Si3N4/GaN system (polar GaN orientations), N vacancy (charge 0; spin moment 1 μB; 5.1 Å into the amorphous Si3N4 from the interface at the Ga face (0001) of GaN; nearest its centre are Si at 1.4 Å, Si at 2.0 Å and N at 2.7 Å) in a stack
functional: PBEsol on HSE06 geometries
remark: atoms' shifts narrowly missed their lab check; one small model of the interface; includes a wider rearrangement of the stack; atoms move off their sites; a lower structure may be missing
initial-state N 1s BE shift due to the defect for the atom with the higher of 2 distinct values 3.2 Å from its center: -0.18 eV
defect-induced ΔEB(Si 2p) (initial state, one atom 3.4 Å from the defect center, lower of 2 distinct values there): -0.57 eV
initial-state Si 2p BE shift due to the defect for the atom with the higher of 2 distinct values 3.4 Å from its center: 0.08 eV

TaN(001)/m-HfO2(001)/TaN(001) MIM structure, interstitial H (1.8 Å into the monoclinic HfO2(001) from the electrode's outer plane; nearest its centre are H at 0.0 Å, Ta at 1.9 Å and Hf at 2.0 Å) in a stack
functional: PBEsol on r²SCAN geometries
remark: atoms' shifts narrowly missed their lab check; one small model of the interface; the stack has a lower, rebuilt form
defect-induced N 1s BE shift in the initial-state approximation (one atom, 2.8 Å from the defect center): 0.09 eV
defect-induced O 1s BE shift in the initial-state approximation (one atom, 2.8 Å from the defect center): -0.01 eV
defect-induced O 1s BE shift in the initial-state approximation (one atom, 2.9 Å from the defect center): 0.10 eV
defect-induced N 1s BE shift in the initial-state approximation (one atom, 3.0 Å from the defect center): -0.16 eV
defect-induced O 1s BE shift in the initial-state approximation (one atom, 3.1 Å from the defect center): 0.02 eV
defect-induced O 1s BE shift in the initial-state approximation (one atom, 3.2 Å from the defect center): 0.12 eV